{"compound": "3C-SiC", "system": "Mn_Si, 3C polytype, charge +1, spin 1, about Td symmetry, nucleus: Si with 4 C at 1.88 to 1.91 Å, 3.1 Å from the atom with the most spin, mean of 12 alike", "method": "HSE06", "remark": "may be spin-contaminated; the isotropic part lacks core polarization", "²⁹Si Fermi contact term [MHz]": -15.2, "axial component b of the ²⁹Si hyperfine tensor (A∥ = a + 2b) [MHz]": -1.12}